Computed values

We ran PBEsol on a single Ru adatom on the W(110) surface whose outermost layer is one-quarter Pb (remark: not checked against measurements; the adatom is metastable, as it's lower once it enters or rearranges the surface; the added element's arrangement is assumed) and found that its hopping barrier along the easiest diffusion direction is 1.558 eV and its activation energy for adatom exchange with a surface atom is 1.376 eV. We ran r2SCAN+rVV10 on a single Mo adatom on the Cu(111) surface whose outermost layer is one-quarter Al (remark: not checked against measurements; the added element's arrangement is assumed) and found that its hopping barrier along the easiest diffusion direction is 0.174 eV. We ran RPBE on a single Mo adatom on Ru(0001) with Cu in a quarter of its top layer (remark: not checked against measurements; the added element's arrangement is assumed) and found that its hopping barrier along the easiest diffusion direction is 1.315 eV. We ran PBEsol on an individual molybdenum adatom on a two-monolayer pseudomorphic iridium film on Rh(111) (remark: not checked against measurements; the added element's arrangement is assumed) and found that its hopping barrier along the easiest diffusion direction is 0.555 eV. We ran PBEsol on an individual ruthenium adatom on a two-monolayer pseudomorphic rhodium film on Ir(111) (remark: not checked against measurements; functionals disagree on its spin; the added element's arrangement is assumed) and found that its hopping barrier along the easiest diffusion direction is 0.391 eV. We ran r2SCAN+rVV10 on an isolated Co adatom on Co(10-10) (remark: this method missed its lab check on barriers) and found that its hopping barrier along the easiest diffusion direction is 0.032 eV, its ΔE_hop, second easiest direction is 1.018 eV and its activation energy for adatom exchange with a surface atom is 0.997 eV. We ran r2SCAN+rVV10 on a single Co adatom on one layer of pseudomorphic Ru on Ta(110) (remark: not checked against measurements; it's partly embedded in the top layer; functionals disagree on its spin; the slab's magnetism may be an artefact; the clean slab's structure differs between functionals; the added element's arrangement is assumed) and found that its hopping barrier along the easiest diffusion direction is 0.595 eV. When a single Sn adatom on Mo(110) is calculated with RPBE (remark: the same calculation in r2SCAN+rVV10 missed its lab check on barriers), the hopping barrier along the easiest diffusion direction is 0.375 eV. We ran rev-vdW-DF2 on a single H adatom on bare β-Si3N4(0001) (remark: the same calculation in r2SCAN+rVV10 missed its lab check on barriers; the surface is metastable, as it has a lower form) and found that its hopping barrier along the easiest diffusion direction is 2.179 eV.